DFT results

Crystal  Symmetry  System  Theory  Remark  Result
beta-Si₃N₄  P6₃/m, #176  C–vacancy complex (C_N–Vac_N), 0 charge state, at the N site coordinated by 3 Si (1.73 Å) and the one coordinated by 3 Si (1.73–1.74 Å)  r2SCAN  -  net Bader charge of one silicon atom located 1.4 Å from the centre of the defect 2.80 e; net Bader charge of one silicon atom located 2.0 Å from the centre of the defect 2.32 e; mean QTAIM charge q(N) of 4 atoms 2.6 Å from the centre of the defect -2.31 e; mean QTAIM charge q(Si) of 2 atoms 2.7 Å from the centre of the defect 3.03 e; net Bader charge of one silicon atom located 2.9 Å from the centre of the defect 2.26 e; mean QTAIM charge q(N) of 2 atoms 3.2 Å from the centre of the defect -2.31 e
isolated neutral Mn–Au diatomic system  -  minimum-energy electronic state among those found  scalar-relativistic r²SCAN  -  energy separation of the two lowest-lying electronic configurations found at an internuclear distance of 0.4 Å 0.36 eV; energy separation of the two lowest-lying electronic configurations found at an internuclear distance of 0.45 Å 0.13 eV; energy separation of the two lowest-lying electronic configurations found at an internuclear distance of 0.5 Å 0.03 eV; energy separation of the two lowest-lying electronic configurations found at an internuclear distance of 0.6 Å 0.76 eV; energy separation of the two lowest-lying electronic configurations found at an internuclear distance of 1 Å 0.76 eV; energy separation of the two lowest-lying electronic configurations found at an internuclear distance of 1.1 Å 0.33 eV
unsupported 8-cation-layer (011) slab cleaved from ferroelectric o-Hf₀.₅Zr₀.₅O₂ (Pca21)  -  polar c axis, layer-by-layer Hf/Zr ordering, 1 adsorbed HCl per face per 37 Å² surface unit cell  LDA on r²SCAN+rVV10 geometries  not checked against measurements  E(parent bulk) − E(monoclinic P21/c bulk) 43.3 meV per cation
the Σ85 (11 7 0)[001] symmetric tilt grain boundary in bcc W  -  -  r2SCAN  not checked against measurements  reversible work of separation into plain, relaxed crystal faces 5.11 J/m2; bulk cleavage energy on the grain boundary planes 7.82 J/m2
gaseous Mo(NCMe)2  -  name: bis(acetonitrile)molybdenum  ωB97M-V without VV10//ωB97X-D3(BJ)  -  permanent dipole moment (PDM) 0.00 D
gas-phase dissociative electron attachment e⁻ + GaMe2(OMe) → GaMe(OMe) + CH3⁻  -  -  B2GP-PLYP-D3(BJ)//ωB97X-D3(BJ)  not checked against measurements  thermochemical threshold Eth(0 K) 3.17 eV
gas-phase dissociative ionization e⁻ + TiF4(SMe2) → TiF3(SMe2) + F⁺ + 2 e⁻  -  -  r²SCAN-D4//ωB97X-D3(BJ)  not checked against measurements  thermochemical threshold Eth(0 K) 23.36 eV
adsorbate-free amorphous HfO₂  -  reaction Hf(tfac)3* + Htfac(g) → Hf(tfac)4* + H* (on O) (tfac = trifluoroacetylacetonate) at a top Hf atom (originally bonded to 5 O), A = 1.19 nm² per surface cell  ωB97M-V//r²SCAN+rVV10  not checked against measurements; a state may be metastable; crowded by its periodic images; one patch of a glass that a learned potential made  reaction energy ΔE for taking up the ligand -0.78 eV
antiparallel bilayer of GaS on H-MoTe2 in AbA CbbC stacking  -  stacking listed bottom to top, anions in uppercase, layers strained to a common in-plane lattice constant  LDA  not checked against measurements  valence band maximum with respect to the top-surface vacuum level -5.168 eV; CB edge position vs. top vacuum level -4.015 eV
MoF₆(ads) → MoF₅(ads) + F(ads) on Mo(110) at a F precoverage of 10.7 nm⁻²  -  lateral cell area: 1.12 nm²  RPBE//rev-vdW-DF2  the layer has a lower arrangement that the search missed; the layer rearranges into a higher form than its reference, and a lower one may exist; any barrier to entering the layer is left out; DFT didn't follow the whole path  apparent activation energy relative to the gas-phase reactant -0.08 eV
TiCl₄ adsorbed on OH/H₂O-terminated GaN(0001), 3 OH and 1 H₂O per 4 top Ga atoms  -  non-dissociative adsorption, θ = 0.95 nm⁻²  RPBE-D3//r²SCAN+rVV10  not checked against measurements; partly dissociated, with a bond stretched by over 18%; the slab has an unscreened polarization field; the surface is metastable, as it has a lower form; a bond of the surface opens  adsorbate binding energy Eb (more negative = stronger binding) -0.84 eV
gadolinium-doped HfO₂ in the polar Pca2_1 phase, Gd on 12.5% of cation sites with compensating V_O on 3.12% of O sites  -  single-domain (001) epitaxial film at 0% in-plane biaxial strain, single Hf₂₈Gd₄O₆₂ SQS, 1 ∥ long axis, 3 ∥ polarization defined relative to the fluorite phase  LDA  not checked against measurements  piezoelectric stress coefficient e33 -0.94 C m⁻²; piezoelectric stress coefficient e31 -0.05 C m⁻²; piezoelectric stress coefficient e32 -1.00 C m⁻²; piezoelectric stress coefficient e15 0.29 C m⁻²; piezoelectric stress coefficient e24 0.74 C m⁻²
4H polytype of SiC (P6₃mc) in which nitrogen occupies 1.56% of the carbon sites (7.6×10²⁰ dopants per cm³)  -  charge-neutral periodic doping, quasicubic site bonded to 4 silicon atoms, cell fixed to the undoped r2SCAN lattice, dopant site symmetry 3m, no spin-orbit interaction  TASK on r²SCAN geometries  not checked against measurements; another form is close in energy, and other methods may prefer it; the Fermi level is uncertain  electron Fermi energy referenced to the conduction band edge 0.333 eV
amorphous SiO₂ with 4.1 OH per 100 Å² of surface  -  reaction O-H* + AlMe2(OiPr) → O-AlMe(OiPr)* + CH4 (AlMe2(OiPr) = isopropoxodimethylaluminium), slab cell with a surface area of 1.45 nm²  rev-vdW-DF2//r²SCAN+rVV10  r2SCAN+rVV10 missed its lab check on barriers; one patch of a glass that a learned potential made; the adsorbed and transition states count from slightly different forms of the surface; the slab has a lower form  activation energy Ea referenced to the adsorbed state 0.60 eV
P21/c HfO₂ with 6.25% of the cations replaced by Y and 6.25% by Nb  -  in-plane lattice fixed to the polar phase's (001) plane at 0% biaxial strain, most stable orientation of this phase, one Hf₂₈Y₂Nb₂O₆₄ special quasirandom structure  r²SCAN+rVV10  -  average Born effective charge of Y 3.96 e; average Born effective charge of Hf 5.16 e; average Born effective charge of Nb 6.17 e; average Born effective charge of O -2.58 e
gaseous ZnEt(OiPr)  -  name: ethyl(isopropoxo)zinc  binary-encounter-Bethe (BEB) theory on Hartree-Fock orbitals with an ωB97M-V threshold  not checked against measurements  Maxwellian electron-impact ionization rate coefficient at Te = 2 eV 3.5e-16 m³/s; Maxwellian electron-impact ionization rate coefficient at Te = 3 eV 2.9e-15 m³/s; Maxwellian electron-impact ionization rate coefficient at Te = 5 eV 2e-14 m³/s; Maxwellian electron-impact ionization rate coefficient at Te = 10 eV 1.1e-13 m³/s